HSE06 predicts that Ti₃Ag (Pm-3n) has a DOS near E_F (about ±0.2 eV) of 0.719 states/eV per atom.
PBEsol gives CaLaMg4 (Immm) a DOS near E_F (about ±0.2 eV) of 0.944 states/eV per atom, a VRH shear modulus G of 15.70 GPa, a Hill Young's modulus E_H of 40.14 GPa, a VRH Poisson's ratio of 0.279, a longitudinal sound velocity v_l (polycrystalline) of 4.330 km/s and a transverse sound velocity v_t of the polycrystalline aggregate of 2.398 km/s.
r2SCAN gives CaScCu2Pb2 (P-3m1) (+1% biaxial strain in the (0001) plane) a DOS near E_F (about ±0.2 eV) of 0.435 states/eV per atom and a mean in-plane stress σ_∥ (positive = tensile) of 0.937 GPa.
PBEsol predicts that Ti₃Au (P4/mmm) (in the Ti₃Cu lattice) has a DOS near E_F (about ±0.2 eV) of 0.868 states/eV per atom and a ⟨v_F⟩ of 2.248 10⁵ m/s.
r2SCAN predicts that RePd₈ (I4/mmm) has a DOS near E_F (about ±0.2 eV) of 0.938 states/eV per atom.
HSEsol gives Al2BiSbTe4 (P2/m) (at 3 GPa) a DOS near E_F (about ±0.2 eV) of 0.360 states/eV per atom.
HSE06 gives NbW (Cmmm) a DOS near E_F (about ±0.2 eV) of 0.629 states/eV per atom and a ⟨v_F⟩ of 7.445 10⁵ m/s.
PBEsol predicts that B₄N₂PAs (R3m) (uniaxial ε_[11-20] = +2.4%, ε_⊥ = 0) has a DOS near E_F (about ±0.2 eV) of 0.033 states/eV per atom, a strain energy per atom of 5.246 meV/atom and a uniaxial stress σ (positive in tension) of 7.587 GPa.